crystal & symmetry & case & method & remark & result \\
\hline
beta-gallium sesquioxide & C2/m & Fe$_\text{Ga}$, 6-coordinate Ga site, mean Ga–O bond length 2.00 Å, spin-only moments 4 μB (charge +1) and 5 μB (charge 0) & DD-r2SCAN & the spin is unsure; the carrier changes its orbital on the way; the host also self-traps holes; from an extrapolated curve; such barriers missed their lab check, and real ones can be far lower & classical barrier for hole capture at charge state 0 (configuration-coordinate diagram) 0.00 eV \\
monoclinic zirconium(IV) oxide & - & H$_\text{i}$, total magnetic moment 1 μB for q = 0 and 0 μB for q = -1, metastable configuration at q = 0 & HISS & one charge is never the lowest (negative U); one vibration describes it poorly; the host also self-traps holes; such barriers missed their lab check, and real ones can be far lower & classical barrier for hole capture at charge state -1 (configuration-coordinate diagram) 0.53 eV; Marcus barrier for hole capture in charge state -1 0.21 eV \\
alpha-Al2O3 & R-3c & interstitial Co, net spin 2 μB at charge +1 and 1 μB at charge 0 & r²SCAN & one charge is never the lowest (negative U); from an extrapolated curve; such barriers missed their lab check, and real ones can be far lower & classical activation energy for electron capture at charge +1, from the CC diagram 0.38 eV; non-radiative electron-capture barrier by Marcus theory, starting from charge state +1 0.35 eV; Marcus barrier for hole capture in charge state 0 1.58 eV \\
4H-carborundum & P6$_{3}$mc & (Be$_\text{Si}$–H$_\text{i}$) defect complex, Si site with quasi-cubic stacking, spin magnetic moments of 1 μB in the 0 charge state and 0 μB in the -1 charge state, with the -1 state in a metastable atomic configuration & DD-r2SCAN & from an extrapolated curve; such barriers missed their lab check, and real ones can be far lower & classical barrier for hole capture at charge state -1 (configuration-coordinate diagram) 0.03 eV; Marcus barrier for hole capture in charge state -1 0.00 eV \\
CuAu-type As$_{2}$GaIn & - & Nb$_\text{Ga}$, spin magnetic moments of 1 and 2 μB in charge states +1 and 0, respectively & DD-r2SCAN & such barriers missed their lab check, and real ones can be far lower & classical activation energy for electron capture at charge +1, from the CC diagram 0.05 eV; non-radiative electron-capture barrier by Marcus theory, starting from charge state +1 0.04 eV; classical barrier for hole capture at charge state 0 (configuration-coordinate diagram) 0.17 eV; Marcus barrier for hole capture in charge state 0 0.17 eV \\
m-hafnium(IV) oxide & - & Mn$_\text{Hf}$, spin magnetic moments of 4 and 3 μB in charge states +1 and 0, respectively & HSE06 & the spin is unsure; the host also self-traps holes; from an extrapolated curve; such barriers missed their lab check, and real ones can be far lower & classical barrier for hole capture at charge state 0 (configuration-coordinate diagram) 0.06 eV; Marcus barrier for hole capture in charge state 0 0.07 eV \\
quartz (silicon(IV) oxide) & P3$_{2}$21 & O$_\text{i}$, total magnetic moment 1 μB for q = -1 and 0 μB for q = -2, metastable configuration at q = -1 & DD-r2SCAN & such barriers missed their lab check, and real ones can be far lower & classical activation energy for electron capture at charge -1, from the CC diagram 0.40 eV; non-radiative electron-capture barrier by Marcus theory, starting from charge state -1 0.54 eV; Marcus barrier for hole capture in charge state -2 1.81 eV \\
indium gallium zinc oxide (InGaZnO$_{4}$) & P2/m & V$_\text{In}$, cation-ordered structure, In site coordinated by 6 O, average distance 2.19 Å, total magnetic moment 2 μB for q = -1 and 1 μB for q = -2 & DD-r2SCAN & one charge is never the lowest (negative U); from an extrapolated curve; such barriers missed their lab check, and real ones can be far lower & classical activation energy for electron capture at charge -1, from the CC diagram 0.12 eV; classical barrier for hole capture at charge state -2 (configuration-coordinate diagram) 0.17 eV \\
diamond cubic Si & Fd-3m & Pt on Si's site next to interstitial H, net spin 1 μB at charge 0 and 0 μB at charge -1 & HSE06 & the spin is unsure; the carrier changes its orbital on the way; from an extrapolated curve; such barriers missed their lab check, and real ones can be far lower & classical barrier for hole capture at charge state -1 (configuration-coordinate diagram) 0.89 eV \\
zinc-blende gallium monoarsenide & F-43m & Ni$_\text{Ga}$, spin magnetic moments of 2 and 1 μB in charge states -1 and -2, respectively & r²SCAN & one charge would lose its carrier to a band; such barriers missed their lab check, and real ones can be far lower & classical activation energy for electron capture at charge -1, from the CC diagram 0.11 eV; non-radiative electron-capture barrier by Marcus theory, starting from charge state -1 0.11 eV; Marcus barrier for hole capture in charge state -2 1.76 eV \\
wurtzite gallium mononitride & P6$_{3}$mc & Pd$_\text{Ga}$, spin magnetic moments of 2 and 1 μB in charge states -1 and -2, respectively & r²SCAN & one charge would lose its carrier to a band; the carrier changes its orbital on the way; such barriers missed their lab check, and real ones can be far lower & classical activation energy for electron capture at charge -1, from the CC diagram 0.26 eV; non-radiative electron-capture barrier by Marcus theory, starting from charge state -1 0.24 eV; Marcus barrier for hole capture in charge state -2 1.78 eV \\
β-trisilicon tetranitride & - & V$_\text{Si}$, spin magnetic moments of 2 and 1 μB in charge states 0 and -1, respectively & HISS & such barriers missed their lab check, and real ones can be far lower & classical barrier for hole capture at charge state -1 (configuration-coordinate diagram) 0.20 eV; Marcus barrier for hole capture in charge state -1 0.16 eV \\
wurtzite aluminium nitride & - & C$_\text{i}$, total magnetic moment 2 μB for q = 0 and 1 μB for q = -1, metastable configuration at q = 0 & HSE06 & the spin is unsure; such barriers missed their lab check, and real ones can be far lower & classical activation energy for electron capture at charge 0, from the CC diagram 0.17 eV; non-radiative electron-capture barrier by Marcus theory, starting from charge state 0 0.18 eV; Marcus barrier for hole capture in charge state -1 1.37 eV \\
zinc-blende GeSi & - & H$_\text{i}$, chemically ordered alloy, total spin moment of 1 μ_B in the 0 charge state and 0 μ_B in the -1 charge state & DD-r2SCAN & one charge is never the lowest (negative U); from an extrapolated curve; such barriers missed their lab check, and real ones can be far lower & classical activation energy for electron capture at charge 0, from the CC diagram 1.87 eV; classical barrier for hole capture at charge state -1 (configuration-coordinate diagram) 0.03 eV \\
C & Fd-3m & Ge on C's site next to a vacancy of C, net spin 1 μB at charge +1 and 2 μB at charge 0 & HSE06 & from an extrapolated curve; such barriers missed their lab check, and real ones can be far lower & classical barrier for hole capture at charge state 0 (configuration-coordinate diagram) 0.41 eV \\
germanium-I & - & (C$_\text{Ge}$–V$_\text{Ge}$) defect complex, spin magnetic moments of 0 and 1 μB in charge states 0 and -1, respectively & HSE06 & the spin is unsure; may be a broken-symmetry spin state; the carrier changes its orbital on the way; from an extrapolated curve; such barriers missed their lab check, and real ones can be far lower & classical barrier for hole capture at charge state -1 (configuration-coordinate diagram) 0.00 eV; Marcus barrier for hole capture in charge state -1 0.00 eV \\
wurtzite zinc monoxide & P6$_{3}$mc & Ag$_\text{Zn}$, spin magnetic moments of 1 and 0 μB in charge states 0 and -1, respectively & HISS & such barriers missed their lab check, and real ones can be far lower & classical activation energy for electron capture at charge 0, from the CC diagram 0.28 eV; non-radiative electron-capture barrier by Marcus theory, starting from charge state 0 0.32 eV; Marcus barrier for hole capture in charge state -1 0.10 eV \\
bixbyite diindium trioxide & Ia-3 & Cu$_\text{In}$, In site in a shell of 6 O, mean radius 2.19 Å, charge states 0 and -1 with net moments of 2 μB and 1 μB respectively, the 0 state being metastable & HSE06 & from an extrapolated curve; such barriers missed their lab check, and real ones can be far lower & classical activation energy for electron capture at charge 0, from the CC diagram 0.01 eV \\
HfZrO4 & Pc & Y on Hf's site, net spin 1 μB at charge 0 and 0 μB at charge -1 & DD-r2SCAN & the same atoms are lower as another defect; the host also self-traps holes; from an extrapolated curve; such barriers missed their lab check, and real ones can be far lower & classical barrier for hole capture at charge state -1 (configuration-coordinate diagram) 0.00 eV; Marcus barrier for hole capture in charge state -1 0.01 eV \\